[r2SCAN] melt-quenched amorphous InGaZnO₄ (quench rate 3 K/ps), In atom (neighbours O at 2.16, 2.16, 2.24 and 2.32 Å; nearest metal Zn at 3.29 Å; 1.96 Å from the defect) with the most spin in its sphere at an O vacancy (charge +1; the missing O was bonded to 1 In, 1 Ga and 1 Zn; nearest metals In at 2.0 Å, Zn at 2.0 Å, Ga at 2.6 Å, Ga at 3.2 Å and In at 3.8 Å) (remark: not checked against measurements; a learned potential made the glass; it may ionize in a larger cell; this method's Ga and In couplings were 30 to 70% too small in two measured radicals; the isotropic part lacks core polarization; this form is never the stable one in HSE06): ¹¹⁵In Fermi contact hyperfine coupling = 5262 MHz, weakest principal hyperfine coupling to the indium-115 nucleus = 5188 MHz, ¹¹⁵In HFCC (intermediate-magnitude principal component) = 5189 MHz, principal hyperfine parameter A_ii of ¹¹⁵In (largest in magnitude) = 5409 MHz